First-principles data

Formula & Space group & Case & Theory & Remark & Result \\
\hline
MeNH2 adsorbed on α-quartz SiO2(0001) with 9.7 geminal silanols per nm² & - & molecular adsorbate, areal density 0.70 nm⁻² & CCSD(T)-corrected RPA+rSE//r2SCAN+rVV10 & this method missed its lab check & adsorption energy (negative if bound) -0.61 eV \\
SiH₄(ads) → SiH₃(ads) + H(ads) on Mo(110) at a N(CH₃)₂ precoverage of 4.5 nm⁻² & - & 1.12 nm² surface supercell & r2SCAN+rVV10//rev-vdW-DF2 & the same calculation in rev-vdW-DF2 missed its lab check on clean surfaces' barriers; the layer rearranges into a higher form than its reference, and a lower one may exist & reverse activation barrier from the separately adsorbed products 1.45 eV; energy of the transition state relative to the gas-phase reactant -1.14 eV \\
gaseous RuI2(CO) & - & name: carbonyldiiodoruthenium & ωB97M-V//ωB97X-D3(BJ) & not checked against measurements; probably a little low, as the bonds to iodine come out too short & vertical electron affinity 3.21 eV; anion vertical detachment energy 3.42 eV \\
amorphous Al2O3 with 7.2 OH per nm² & - & isopropoxodimethylaluminium adsorbed on a full inhibitor layer of (dimethylamino)trimethylsilane (bound by SiMe3(NMe2) + H* → SiC3H9* + C2H7N; 2.7 per nm²), 1.11 nm² cell & r2SCAN+rVV10 & not checked against measurements; one patch of a glass that a learned potential made; the slab has a lower form & molecular adsorption energy (negative if bound) -1.32 eV \\
Sc atom dissolved interstitially in amorphous SiO₂ & - & net charge 0, mean of per-cell minimum-energy sites & r2SCAN & this method missed its lab check; a learned potential made the glass & distance from Sc to its nearest atom 1.91 Å \\
transition state of the gas-phase addition Nb((CH3)3CN)(N(CH3)2)3 + SiH4 → NbH(SiH3NC(CH3)3)(N(CH3)2)3 & - & singlet pathway & ωB97X-D3(BJ) & - & magnitude of the imaginary frequency 229 cm-1; Nb-Si distance (additional bond between the two reactants) 2.88 Å; Nb-Si Mayer bond order (additional bond between the two reactants) 0.26; total Hirshfeld charge on the first reactant's atoms 0.25 e \\
the reaction COH* → OH* + C* on Al/Co-terminated CoAl(110) & - & - & harmonic transition-state theory on RPBE//rev-vdW-DF2 & - & log10 of the forward rate constant in s⁻¹ (200 °C) 1.9; log10 of the forward rate constant in s⁻¹ (300 °C) 3.8; log10 of the forward rate constant in s⁻¹ (400 °C) 5.1; log10 of the backward rate constant in s⁻¹ (300 °C, per site at unit coverages) 5.0 \\
H-transfer step from adsorbed CH₂C(C)CH to the Ru(101̄5) surface, CH₂C(C)CH* → CH₂C(C)C* + H* & - & - & RPBE//rev-vdW-DF2 & not checked against measurements & reaction energy (each species adsorbed separately) 0.01 eV \\
clean (010)-oriented NiSi surface (Pnma convention, b shorter than a and c) & - & surface Ni atom (bonded to 4 Si, and to Cl of the adsorbate; 0.1 Å above the adsorbate-free surface's top heavy atom) beside reacted BCl3 (split into BCl2 (on Ni and Si) and Cl (on Si)), coverage 0.89 × 10¹⁴ cm⁻² & PBEsol ΔSCF on r2SCAN+rVV10 geometries & its lab check passed, but had no case like this; the thin slab distorts; the surface is metastable, as it has a lower form; its calibration, in a metal, may not carry over; other products may be lower & core-level Ni 2p3/2 binding energy (from the Fermi level, calibrated to one measured line) 852.72 eV \\
hydroxylated h-La₂O₃(0001) (rearranged, surface OH) after OH → Br substitution at 2.5 nm⁻² & - & reaction OH(surface) + HBr(g) → Br(surface) + H2O(g), surface unit cell of 1.20 nm² & r2SCAN+rVV10 & not checked against measurements; a rebuilt layer, which a real surface needn't reach & mean reaction energy (from zero up to this coverage) -1.26 eV; mean reaction energy (from 0.8 per nm² up to this coverage) -1.05 eV \\
SiI₄(ads) → SiI₃(ads) + I(ads) on tetragonal MoSi₂(112) (Si termination, Si precoverage 7.3 nm⁻²) & - & 1.24 nm² surface supercell & harmonic transition-state theory on RPBE//rev-vdW-DF2 & the search may have missed a lower arrangement of the layer & log10 of the reaction probability per collision from the gas (300 °C) -12.8 \\
h-boron nitride & P6₃/mmc & B-on-N antisite defect, at the measured lattice, charge 0, atom: B with 3 N at 1.45 to 1.47 Å, 2.9 Å from the defect & r2SCAN ΔSCF & such values missed their lab check, which had only other elements & core-level B 1s binding-energy shift (relative to the perfect crystal) 0.08 eV; initial-state part of the B 1s shift (relative to the perfect crystal) 0.15 eV; final-state (screening) part of the B 1s shift (relative to the perfect crystal) -0.07 eV \\
amorphous InGaZnO_x (In/Ga/Zn molar ratio 3/1/2) & - & O atom (bonded to 3 In and 1 Zn; 3.61 Å from the defect) at an O vacancy (charge 0; the missing O was bonded to 1 In and 3 Zn; nearest metals In at 1.7 Å, Zn at 2.0 Å, Zn at 2.3 Å, Zn at 2.5 Å and Zn at 3.4 Å) & r2SCAN & not checked against measurements; a learned potential made the glass; it may ionize in a larger cell; with the core hole its sign may differ & initial-state O 1s binding-energy shift (relative to its element's mean in the defect-free film) 0.24 eV; initial-state O 1s binding-energy shift (relative to the same atom without the defect) 0.12 eV \\
zinc-blende boron monophosphide & - & Cu-for-B substitution & r2SCAN & - & distance from the Cu atom to its nearest neighbour, P (charge 0) 2.10 Å; displacement of the Cu atom from the lattice site (charge 0) 0.07 Å; distance from the Cu atom to its nearest neighbour, P (charge -1) 2.10 Å; displacement of the Cu atom from the lattice site (charge -1) 0.08 Å \\
reaction SiH3Cl(g) → 3/4 Si(s) + 1/4 SiCl4(g) + 3/2 H2(g) & - & - & RPBE//rev-vdW-DF2 & not checked against measurements & electronic reaction energy -0.01 eV; reaction free energy with each gas at 1 bar (200 °C) -0.33 eV; reaction free energy with each gas at 1 bar (300 °C) -0.39 eV; reaction free energy with each gas at 1 bar (400 °C) -0.45 eV \\
the gas-phase dissociation GaMe(OtBu) → GaMe + OtBu & - & - & PBE0-D3(BJ)//ωB97X-D3(BJ) & not checked against measurements & bond dissociation energy at 0 K 2.35 eV \\
wurtzite BeO with Mg on 41.7% of the cation sites & - & stress-free, one quasi-random Be28Mg20O48 cell & r2SCAN+rVV10 & not checked against measurements & longitudinal sound speed along c at open circuit 9.49 km/s \\
bond scission in a free IrO(OH) molecule to form IrO and OH & - & - & CCSD(T)//ωB97X-D3(BJ) & not checked against measurements; some of this molecule's thresholds have a large triples correction; a ground state's spin is unsure & bond dissociation energy at 0 K 4.78 eV \\
the aqueous cleavage of the Si-Si bond of Si(SiH3)F2-SiH3 (a cluster model of silicon) by OH⁻ & - & 3 further explicit waters, etchant at 1 mol/L, associative path & PBE0-D3(BJ)/SMD//B3LYP-D4 & this method missed its lab check & Gibbs energy of the product complex relative to the separated reactants (25 °C) -144.0 kJ/mol \\
β-Si₃N₄(0001) with surface group densities of 6.0 nm⁻² (OH) and 6.0 nm⁻² (NH) & - & reaction C4H12NSi* + H2O → C4H13NOSi + H* at a full inhibitor layer of bis(dimethylamino)dimethylsilane (bound by SiMe2(NMe2)2 + H* → SiC4H12N* + C2H7N; 2.0 per nm²), 1.50 nm² surface unit cell & r2SCAN+rVV10 & this method missed its lab check on layers' densities and losses; the slab has a lower form & activation barrier (from the adsorbed state) 1.45 eV; transition-state energy (relative to the separated reactants) 1.01 eV; reaction energy (from the separated reactants to the adsorbed products) -0.36 eV; reaction energy (from the separated reactants to the separated products) 0.63 eV; desorption energy of the gaseous product 0.99 eV \\
calcium difluoride & Fm3̄m & cleavage along the (211) plane, CaF2-type, interlayer spacing of 1.11 Å at the cleavage plane, mixed Ca–F termination on both faces & r2SCAN & - & density of broken bonds 44.2 per nm²; longitudinal elastic stiffness along the plane's normal 146 GPa \\
gas-phase dissociative ionization e⁻ + B(CH2Ph)Cl2 → B(CH2Ph)Cl + Cl⁺ + 2 e⁻ & - & - & r2SCAN-D4//ωB97X-D3(BJ) & not checked against measurements & thermochemical threshold energy at 0 K 18.11 eV \\
reaction of GeCl₄ with HI to form GeCl₃I and HCl in the gas phase & - & - & CCSD(T)//ωB97X-D3(BJ) & - & reaction enthalpy at 298 K -9.4 kJ/mol \\
a-InGaZnO₄ cooled at a rate of 270 × 10¹² K/s & - & Zn atom (neighbours O at 1.91, 1.95, 2.03 and 2.05 Å; H at 1.79 Å; nearest metal Ga at 3.05 Å; 1.79 Å from the defect) at interstitial H (charge 0; as H on metal; nearest metals Zn at 1.8 Å, Zn at 2.0 Å, In at 2.3 Å, Ga at 2.7 Å and Ga at 3.1 Å) & HSE06 on r2SCAN geometries & a learned potential made the glass; the isotropic part lacks core polarization; this form is never the stable one in HSE06 & isotropic ⁶⁷Zn hyperfine coupling -69.1 MHz; principal ⁶⁷Zn hyperfine value (smallest in size) -60.7 MHz; principal ⁶⁷Zn hyperfine value (middle in size) -63.4 MHz; principal ⁶⁷Zn hyperfine value (largest in size) -83.2 MHz \\
Li/Nb co-substituted wurtzite GaN with cation-site fractions of 8.33% Li and 8.33% Nb & - & unstressed, one Ga₄₀Li₄Nb₄N₄₈ SQS, uniform polarity inversion across the flat-layer hexagonal state & r2SCAN+rVV10 & this method missed its lab check; real films switch at far lower fields & intrinsic coercive field from the path's steepest slope (forward) 25.9 MV/cm; intrinsic coercive field from the path's steepest slope (backward) 25.8 MV/cm \\
PtI(ads) on PtSi(011) (b < a < c setting) with outermost Si layer & - & - & rev-vdW-DF2 & this method missed its lab check & formation energy (against Pt(s), HI(g) and H2(g)) -1.25 eV \\
O vacancy near the SiO₂/Si₀.₇₅Ge₀.₂₅(110) interface, with Si₀.₇₅Ge₀.₂₅ strained to Si & - & a-SiO₂, distance to interface 2: 0.6 Å, site coordination: 2 Si, EF = E_VBM(Si₀.₇₅Ge₀.₂₅), reference: O₂ molecule & HISS & one site in one model; not converged with the cell's size; not checked against measurements & formation energy (charge +2) 7.73 eV \\
bare Cu(111) slab & - & pinacolborane adsorbed, 0.88 nm² surface unit cell & r2SCAN+rVV10 & - & molecular adsorption energy (negative if bound) -0.73 eV \\
an isolated pair of neutral Nb and Sb atoms & - & lowest electronic state found, head-on collision, by centre-of-mass energy & scalar-relativistic r2SCAN & not checked against measurements & distance of closest approach (at 1000 eV) 0.703 Å; distance of closest approach (at 3000 eV) 0.500 Å \\
wurtzite GaN doped with 8.33% Gd on the cation sites & - & stress-free, Ga₄₄Gd₄N₄₈ SQS supercell, one configuration, monodomain & LDA & not checked against measurements & piezoelectric constant e33 1.09 C/m²; piezoelectric constant e31 -0.52 C/m²; piezoelectric constant e15 -0.33 C/m²; piezoelectric constant e31,f of a clamped film -0.89 C/m² \\
one In atom filling a single Al vacancy 4.9 Å beneath the Al/Sc-terminated (111) facet of Al₃Sc & - & - & BEEF-vdW on rescaled rev-vdW-DF2 geometries & the same calculation in rev-vdW-DF2 missed its lab check on pure metals & substitution energy (In taken from gaseous InH3 minus 3/2 H2, Al returned to solid Al) -1.43 eV \\
amorphous InGaZnO_x (In/Ga/Zn molar ratio 1/1/4) & - & Ga atom (neighbours O at 1.87, 1.89, 1.91 and 1.94 Å; nearest metal Zn at 3.16 Å; 1.93 Å from the defect) at an O vacancy (charge +1; the missing O was bonded to 2 Ga and 2 Zn; nearest metals Ga at 1.8 Å, Ga at 1.9 Å, Zn at 2.5 Å, Zn at 2.7 Å and Zn at 3.3 Å) & LAK on r2SCAN geometries & not checked against measurements; a learned potential made the glass; it may ionize in a larger cell; the isotropic part lacks core polarization; this form is never the stable one in HSE06 & isotropic ⁶⁹Ga hyperfine coupling 139 MHz; principal ⁶⁹Ga hyperfine value (smallest in size) 132 MHz; principal ⁶⁹Ga hyperfine value (middle in size) 132 MHz; principal ⁶⁹Ga hyperfine value (largest in size) 154 MHz \\